First-principles data

compound & space group & case & functional & remark & result \\
\hline
C8 Hf2 Mo3 Ta3 & P1 & neutral Mo monovacancy (site 2 of 3), cell size N$_{atoms}$ = 32 & HSEsol & - & D(E) averaged from about 0.4 eV below to about 0.4 eV above E$_{F}$ 0.223 states/eV per atom \\
In3 Sn5 & Pmmm & neutral Sn monovacancy (site 2 of 4), cell size N$_{atoms}$ = 32 & hybrid DFT (HSE06) & - & D(E) averaged from about 0.4 eV below to about 0.4 eV above E$_{F}$ 0.472 states/eV per atom \\
Pd1 Sc1 Si1 & P31m & substitutional Ta impurity at the Sc site, 1/9 substitution & GAM & - & D(E) averaged from about 0.4 eV below to about 0.4 eV above E$_{F}$ 0.548 states/eV per atom \\
HfZrCN & P3m1 & - & hybrid DFT (HSE06) & - & D(E) averaged from about 0.4 eV below to about 0.4 eV above E$_{F}$ 0.187 states/eV per atom \\
Hf2 In1 N1 & R$\bar{3}$m & substitutional B impurity at the N site, 1/7 substitution & DFT-PBEsol & - & D(E) averaged from about 0.4 eV below to about 0.4 eV above E$_{F}$ 0.358 states/eV per atom \\
Hf1 In1 Pd2 & P4/mmm & biaxially strained by +1.6% in the ordered crystal's own (001) plane & rev-vdW-DF2 & - & D(E) averaged from about 0.4 eV below to about 0.4 eV above E$_{F}$ 0.538 states/eV per atom \\
Cu2 Sb2 Sn1 Sr1 & P$\bar{3}$m1 & neutral Sn-on-Sr antisite defect, cell size N$_{atoms}$ = 24 & hybrid DFT (HSE06) & doubtful & D(E) averaged from about 0.4 eV below to about 0.4 eV above E$_{F}$ 0.166 states/eV per atom \\
Ca1 S2 Sc1 & R$\bar{3}$m & substitutional Mg impurity at the Ca site, 1/7 substitution & rev-vdW-DF2 & - & D(E) averaged from about 0.4 eV below to about 0.4 eV above E$_{F}$ 0.440 states/eV per atom \\
ordered Sn$_{0.375}$Ge$_{0.625}$ & Pmm2 & - & SCAN+rVV10 & - & D(E) averaged from about 0.4 eV below to about 0.4 eV above E$_{F}$ 0.082 states/eV per atom \\
Au8 Fe1 Mn1 Zn6 & I4/mmm & - & r²SCAN-L & - & D(E) averaged from about 0.4 eV below to about 0.4 eV above E$_{F}$ 0.358 states/eV per atom; near-E$_{F}$ spin polarization -25.24 %; maximum local spin moment 4.052 μ_B \\
Cd1 Cr1 I1 O6 & P312 & - & DFT-PBEsol & not the ground state; doubtful: the moment doesn't fit the electron count, so bands are partly filled on this k-mesh & D(E) averaged from about 0.4 eV below to about 0.4 eV above E$_{F}$ 0.293 states/eV per atom; near-E$_{F}$ spin polarization 80.78 %; maximum local spin moment 2.263 μ_B \\
C3 Hf6 N2 O1 & C2/m & - & DFT-PBEsol & - & D(E) averaged from about 0.4 eV below to about 0.4 eV above E$_{F}$ 0.235 states/eV per atom; G$_{VRH}$ 177.1 GPa; E$_{Hill}$ 431.0 GPa; ν$_{VRH}$ 0.217; polycrystalline longitudinal sound velocity 6.045 km/s; polycrystalline shear wave velocity 3.634 km/s \\
B1 Pt1 Rh2 Sc1 & P4/mmm & - & HSE03 & - & D(E) averaged from about 0.4 eV below to about 0.4 eV above E$_{F}$ 0.081 states/eV per atom \\
A15 Nb3Sn & Pm-3n & - & r²SCAN+rVV10+SOC & - & D(E) averaged from about 0.4 eV below to about 0.4 eV above E$_{F}$ 1.099 states/eV per atom \\
Ti5MoSe8 & Pm & middle pair & HSEsol & - & D(E) averaged from about 0.4 eV below to about 0.4 eV above E$_{F}$ 0.374 states/eV per atom \\
Mg11 Ni1 Sr1 & C2/m & neutral Mg-on-Ni antisite defect, cell size N$_{atoms}$ = 52 & DFT (r2SCAN) & - & D(E) averaged from about 0.4 eV below to about 0.4 eV above E$_{F}$ 0.497 states/eV per atom \\
In3 S4 & I4$_{1}$/amd & substitutional Ga impurity at the In site (6-fold site), 1/12 substitution & HISS & - & D(E) averaged from about 0.4 eV below to about 0.4 eV above E$_{F}$ 0.268 states/eV per atom \\
Pd3Ni & I4/mmm & - & DFT (r2SCAN) & - & D(E) averaged from about 0.4 eV below to about 0.4 eV above E$_{F}$ 1.176 states/eV per atom; near-E$_{F}$ spin polarization -58.63 %; maximum local spin moment 1.092 μ_B \\
B2 Rh2 Sr1 & Fddd & substitutional Ta impurity at the Sr site, 1/8 substitution & DFT-PBEsol & - & D(E) averaged from about 0.4 eV below to about 0.4 eV above E$_{F}$ 0.359 states/eV per atom \\
Nb2 Se2 Te4 W1 & P3m1 & neutral W-on-Te antisite defect (site 4 of 4), cell size N$_{atoms}$ = 36 & TM & - & D(E) averaged from about 0.4 eV below to about 0.4 eV above E$_{F}$ 0.501 states/eV per atom \\
Pd6 Sb1 V1 & P4/mmm & neutral C interstitial, cell size N$_{atoms}$ = 32 & DFT-PBEsol & - & D(E) averaged from about 0.4 eV below to about 0.4 eV above E$_{F}$ 0.763 states/eV per atom; near-E$_{F}$ spin polarization 32.39 %; net spin magnetic moment per cell 4.348 μ_B; maximum local spin moment 1.265 μ_B \\
LaCu7O12 & Im-3 & neutral La-on-Cu antisite (4-fold site), 40-atom cell & DFT (r2SCAN) & - & D(E) averaged from about 0.4 eV below to about 0.4 eV above E$_{F}$ 0.366 states/eV per atom \\
S1 Sb3 Zr5 & P$\bar{3}$1m & neutral Zr monovacancy (17-fold site), cell size N$_{atoms}$ = 54 & vdW-DF-C09 & - & D(E) averaged from about 0.4 eV below to about 0.4 eV above E$_{F}$ 0.566 states/eV per atom \\
WMo2SnS8 & P3m1 & neutral S vacancy (site 3 of 8), 36-atom cell & hybrid DFT (HSE06) & doubtful: the cells may differ in a second way, such as a distortion that only some of them made, so their differences needn't come from the stated change & D(E) averaged from about 0.4 eV below to about 0.4 eV above E$_{F}$ 0.011 states/eV per atom \\